Calculated properties

Formula, Space group, Theory, Result
SnP4O11, Cmce, r²SCAN + spin-orbit coupling, valence-band spin splitting 0.00 meV; valence-band spin-splitting constant 0.00 eV Å; conduction-band spin splitting Δ_c 0.00 meV; spin-splitting coefficient α for conduction electrons 0.00 eV Å
Cs2TeS3, P21/c, r²SCAN + spin-orbit coupling, valence-band spin splitting 0.00 meV; valence-band spin-splitting constant 0.00 eV Å; conduction-band spin splitting Δ_c 0.00 meV; spin-splitting coefficient α for conduction electrons 0.00 eV Å
LiAuP2, Cc, r²SCAN + spin-orbit coupling, valence-band spin splitting 0.00 meV; valence-band spin-splitting constant 0.08 eV Å; conduction-band spin splitting Δ_c 2 meV
C15H17FN2O5, P2_1, r²SCAN + spin-orbit coupling, valence-band spin splitting 0.00 meV; conduction-band spin splitting Δ_c 0.00 meV
Fr3PbHg2F9, P-3m1, r²SCAN + spin-orbit coupling, valence-band spin splitting 0.00 meV; valence-band spin-splitting constant 0.00 eV Å; conduction-band spin splitting Δ_c 0.00 meV; spin-splitting coefficient α for conduction electrons 0.00 eV Å
AgAuSe, Cmcm, r²SCAN + spin-orbit coupling, valence-band spin splitting 0.00 meV; valence-band spin-splitting constant 0.00 eV Å; conduction-band spin splitting Δ_c 0.00 meV; spin-splitting coefficient α for conduction electrons 0.00 eV Å
C6H2BrF3, Pc, r²SCAN + spin-orbit coupling, valence-band spin splitting 0.00 meV; conduction-band spin splitting Δ_c 2 meV
C17H18O4, Cc, r²SCAN + spin-orbit coupling, valence-band spin splitting 0.00 meV; conduction-band spin splitting Δ_c 0.00 meV
NaSrBr2Cl, Cmcm, r²SCAN + spin-orbit coupling, valence-band spin splitting 0.00 meV; valence-band spin-splitting constant 0.00 eV Å; conduction-band spin splitting Δ_c 0.00 meV; spin-splitting coefficient α for conduction electrons 0.00 eV Å
molybdenum difluoride dioxide (MoO2F2), Cmcm, r²SCAN + spin-orbit coupling, valence-band spin splitting 0.00 meV; valence-band spin-splitting constant 0.00 eV Å; conduction-band spin splitting Δ_c 0.00 meV; spin-splitting coefficient α for conduction electrons 0.00 eV Å
NaSn(BF4)F2, P1, r²SCAN + spin-orbit coupling, valence-band spin splitting 2 meV; valence-band spin-splitting constant 0.07 eV Å; conduction-band spin splitting Δ_c 14 meV; spin-splitting coefficient α for conduction electrons 0.18 eV Å
SbS8Cl3, P-1, r²SCAN + spin-orbit coupling, valence-band spin splitting 0.00 meV; valence-band spin-splitting constant 0.00 eV Å; conduction-band spin splitting Δ_c 0.00 meV; spin-splitting coefficient α for conduction electrons 0.00 eV Å